Simulation summary

Mn₂Fe₃Co₂Pt (C2/m, No. 12), +3.6% uniaxial strain along [001] by DFT (PBEsol) -> unit-cell parameter a 8.242 Å, b 5.671 Å, lattice parameter c 5.976 Å, density 10.16 g/cm3, average nearest-neighbour interatomic distance 2.501 Å, minimum first-shell coordination distance d_min of Mn 2.501 Å
Pd₃Au₂AgIn₂ (R3m, No. 160) by SevenNet-0 (machine-learned potential) -> cell volume per atom 17.7 Å3/atom
Sr₂CdZnO₂Se₂ (P3m1, No. 156) by DFT (PBEsol) -> elastic Debye temperature θ_D 268.5 K
Cr₄MgGa (P4/nmm, No. 129) by PET-OMat-S (machine-learned potential) (remark: not the ground state) -> elastic stiffness coefficient c44 54.21 GPa, Poisson's ratio (Hill) 0.209, isotropic aggregate V_P 5.363 km/s, S-wave velocity of the polycrystalline material 3.253 km/s, elastic Debye temperature θ_D 449.0 K
Ti₂Ir₂Co₂ZnAl (P4̄m2, No. 115) by WC (remark: doubtful: it includes the strain energy of another functional's geometry) -> E_form -0.67 eV per atom
YGaO₃ (Pm3̄m, No. 221) by DFT (PBEsol) -> bulk elastic modulus 201 GPa
Ta4CuAgGa2 (Pm) by HSE06 hybrid DFT -> cell volume per atom 16.7 Å3/atom
C4H10N2S4 (P21/c) by DFT-LDA -> directionally averaged hole effective mass (harmonic mean) 1.307 mₑ